Computed values

ScInSe2O6F2 (space group #6) by DFT (r2SCAN) => calculated density 4.253 g/cm3, average distance from each atom to its closest neighbor 1.822 Å, unit-cell parameter a 4.162 Å, b 6.689 Å, lattice constant c 6.349 Å, conventional unit-cell parameter β 93.72 deg
V2S3Te (space group P3m1) by r²SCAN+rVV10 => calculated density 4.520 g/cm3, average distance from each atom to its closest neighbor 2.422 Å, unit-cell parameter a 3.358 Å, lattice constant c 12.25 Å, average first-shell bond length around the V site 2.362 Å
L12 Pt3Ti by DFT (r2SCAN) => calculated density 17.44 g/cm3, average distance from each atom to its closest neighbor 2.772 Å, unit-cell parameter a 3.921 Å, average distance from the Ti site to its 12 nearest neighbors 2.772 Å [lab value: a = 3.89 Å (L1_2)]
La2Y2O4TeSe (space group #38) by DFT (r2SCAN) => calculated density 6.018 g/cm3, average distance from each atom to its closest neighbor 2.505 Å, unit-cell parameter a 5.621 Å, b 5.622 Å, lattice constant c 12.68 Å, average distance d_avg from Te to the 22 nearest atoms 3.734 Å
Co2SiGe3 (space group #224) by DFT (r2SCAN) => calculated density 7.170 g/cm3, average distance from each atom to its closest neighbor 2.392 Å, unit-cell parameter a 5.524 Å, average distance d_avg from Si to the 4 nearest atoms 2.392 Å, average distance d_avg from Ge to the 4 nearest atoms 2.392 Å
IrNi (space group #221) by DFT (r2SCAN) => calculated density 16.91 g/cm3, average distance from each atom to its closest neighbor 2.520 Å, unit-cell parameter a 2.910 Å, average distance from the Ni site to its 8 nearest neighbors 2.520 Å
NaLi3ZrSe4 (space group #215) by DFT (r2SCAN) => calculated density 2.997 g/cm3, average distance from each atom to its closest neighbor 2.607 Å, unit-cell parameter a 6.299 Å, average distance from the Li site to its 4 nearest neighbors 2.662 Å
Al8As3N5 (space group #119) by DFT (r2SCAN) => calculated density 3.716 g/cm3, average distance from each atom to its closest neighbor 2.021 Å, unit-cell parameter a 6.792 Å, lattice constant c 9.893 Å, average distance d_avg from As to the 4 nearest atoms 2.342 Å, average distance d_avg from N to the 4 nearest atoms 1.982 Å